DFT results

- dipolar dissociation (DD) channel e + AlH2(CF3) → H⁻ + [AlH(CF3)]⁺ + e (gas phase, rearranged cation): CCSD(T)//ωB97X-D3(BJ) (remark: not checked against measurements) 0 K thermochemical limit for the reaction 8.93 eV
- gas-phase reaction CH3N(CH3)CH2CH2NCH2 → HN(CH3)2 + CH2CHNCH2: transition-state theory on CCSD(T)//PBE0-D3(BJ) with Lindemann falloff (remark: the same calculation in ωB97M-V missed its lab check on main-group rates) common logarithm of the gas-phase rate coefficient in s⁻¹ at 300 °C, N2 pressure 100 Pa -8.0
- zinc-blende Si0.5Ge0.5, point defect Cu_Si, ordered alloy, ground-state structure in each charge state: HSE06 hybrid DFT (remark: the spin is unsure; it may have changed its form; not checked against measurements) (0/-1) charge transition level above the VBM at -1% strain under uniaxial stress along [110], most favorable defect orientation 0.288 eV, (0/-1) charge transition level above the VBM at +1% strain under uniaxial stress along [110], most favorable defect orientation 0.285 eV
- amorphous In-Ga-Zn-O (In:Ga:Zn = 3:1:2), O atom (bonded to 3 In; 3.05 Å from the defect) at interstitial H (charge -1; as a hydroxyl; nearest metals Zn at 2.4 Å, Zn at 2.4 Å, Zn at 2.6 Å, In at 2.6 Å and In at 2.7 Å): r2SCAN meta-GGA (remark: such values missed their lab check; a learned potential made the glass; it may ionize in a larger cell; metals trap two of the electrons, and in HSE06 such forms are almost never as stable as charge +1) ¹⁷O NMR quadrupolar coupling parameter C_Q 6.02 MHz, asymmetry η_Q of the quadrupole coupling tensor 0.61
- the gas-phase reaction MoEt4 → MoEt3 + Et: a collision-limit estimate on r2SCAN-D4//PBE0-D3(BJ) (remark: not checked against measurements) log10(k∞,max/s⁻¹) at 200 °C -5.4, log10(k∞,max/s⁻¹) at 300 °C -0.9, log10(k∞,max/s⁻¹) at 400 °C 2.3
- α-cristobalite SiO2(101) with 4.9 single silanols per nm², O atom (in C6H19N3OTa; bonded to H and Ta; accepting 2 H bonds from O, donating an H bond to O) of the adsorbed product of the step O-Ta(NMe2)4* + H2O → O-Ta(NMe2)3(OH)* + HNMe2 (earlier: Ta(NMe2)5 binds at O-H and loses NMe2 as HNMe2), coverage 0.61 per nm²: r2SCAN ΔSCF on r2SCAN+rVV10 geometries (remark: its lab check passed, but had no case like this; the product may have lower forms) O 1s XPS binding energy referred to the vacuum level of the surface before adsorption and calibrated to a single measured peak 536.82 eV, O 1s chemical shift referenced to the substrate's own O 1s line -1.15 eV, O 1s CLS in the initial-state approximation, relative to the substrate peak -0.55 eV, final-state term of ΔE_B(O 1s) relative to the substrate peak -0.60 eV
- O-site N in amorphous In-Zn mixed oxide ([In]:[Zn] = 1:1), O site with initial bond lengths O–Zn = 1.93, 1.95, 2.18 Å and O–In = 2.05 Å: DD-PBE0 (remark: a learned potential made the glass; not checked against measurements, and a related check on crystals missed; a single hole may be bound too weakly; one site in one model) effective correlation energy U -0.15 eV
- substitutional nitrogen impurity (N_O) in low-density (4.75 g cm⁻³) amorphous InGaZnO4, O site coordinated by one Ga (1.88 Å), one Zn (2.01 Å) and two In (2.26, 2.45 Å) in the pristine host, Fermi level at CBM, relative to ½N2 and ½O2: r2SCAN meta-GGA (remark: a learned potential made the glass; not checked against measurements, and a related check on crystals missed; a single hole may be bound too weakly; one site in one model) defect formation energy E^f[X^q] for q = 0 4.32 eV